According to r2SCAN+rVV10, the reaction NH3(g) + H* → NH2* + H2(g) (exchange with a surface group; the two bonds swap partners) at a surface C atom on H-covered 4H-SiC(000-1) (0.98 nm² surface cell) has a N-C bond length of the newly formed bond in the product of 1.50 Å.